Formula & Case & Theory & Remark & Cl-In separation in the product between the intended bonding partners [Å] & Length of the P–O bond formed in the reaction, in the product geometry [Å] \\
\hline
clean bixbyite In$_2$O$_3$(111) & ligand transfer O* + POCl3 → O-POCl2* + Cl*, which hands Cl to a top In atom (originally bonded to 5 O), surface area of 1.78 nm² per cell & r²SCAN+rVV10 & the ligand ends on another atom & 3.71 & 1.54 \\